When a neutral Ga atom on Al's site in H-covered AlN(0001) (H on three top atoms in four, 1.00 nm² cell) is calculated with HSE06-D3(BJ)//r2SCAN+rVV10 (remark: r2SCAN+rVV10 missed its lab check), the segregation energy from the fifth atomic layer to the top atomic layer (a covered site) (negative if favourable) is -0.65 eV, the segregation energy from the fifth atomic layer to the top atomic layer (a threefold site) (negative if favourable) is -0.3 eV and the segregation energy from the fifth atomic layer to the third atomic layer (negative if favourable) is 0.01 eV.